First-principles data

Within r2SCAN+rVV10, orthorhombic AgPdKAs2 [Cmcm] is found to have a volume per atom of 22.0 Å³/atom. trigonal Cu2SeS [P3m1] was studied in anisotropic Eliashberg theory in PBEsol, where its critical temperature within the anisotropic Migdal–Eliashberg formalism equals 1.7 K. Within Boltzmann equation in r2SCAN+rVV10, with Cl's mass set to 4, trigonal Dy4O3Cl6 [P-31m] (temperature: 300, mass of: Cl, mass: 4.0) is found to have a relative coherence contribution to the lattice thermal conductivity at room temperature (BTE, r2SCAN, one element's mass changed) of 6 %, a four-phonon contribution to the total scattering rate of heat-carrying phonons at room temperature with one element's mass modified (BTE, r2SCAN) of 7 % and a phonon MFP at 50% κ_L accumulation at room temperature from the r2SCAN BTE with the atomic mass of one element modified of 55.0 nm. orthorhombic Al2Lu2SrO7 [Ima2] was studied in r²SCAN, where its electronic contribution to the dielectric constant equals 3.16, its lowest optical phonon frequency at Γ equals 22 cm^-1 and its highest Γ-point phonon frequency including LO–TO splitting equals 892 cm^-1. monoclinic InBi2S4Cl [C2/m] was studied in r²SCAN, where its electron effective mass m* equals 0.28 m_0. Within r2SCAN+rVV10, orthorhombic LiNaI2 [Pna21] is found to have a maximum electromechanical coupling coefficient k_t² of 14.9 %, a highest longitudinal piezoelectric stress constant of 0.34 C/m2, a maximum e31,f of 0.45 C/m2, a (e31,f²/ε)_max of 4.1 GPa and a maximum thickness-shear electromechanical coupling coefficient k² of 37.5 %. trigonal Zr3RbC2O2 [P3m1] was studied in GGA-PBEsol, where its magnetic moment per atom equals 0.00 μB/atom. Within r2SCAN+rVV10, monoclinic LiWO3(OH)·H2O [Pc] is found to have a mass per unit volume of 4.51 g cm⁻³, a ΔE vs. competing phases of 37 meV/atom and an E_coh per atom of 4.89 eV atom⁻¹. Within r2SCAN+rVV10, trigonal Ta2SrBa3O9 [P-3m1] is found to have a mass per unit volume of 7.26 g cm⁻³, a ΔE vs. competing phases of -33 meV/atom and an E_coh per atom of 6.73 eV atom⁻¹. tetragonal In2HgLu [P4/mmm] was studied in phonons alone in r2SCAN, at 300 K, where its electron mean free path λ at room temperature (r2SCAN) equals 12.7 nm. RbAuTe [Pmma] was studied in r²SCAN, where its ΔE vs. competing phases equals -66 meV/atom. TiIrSi [Pnma] was studied in r²SCAN, where its enthalpy of formation equals -1.07 eV atom⁻¹.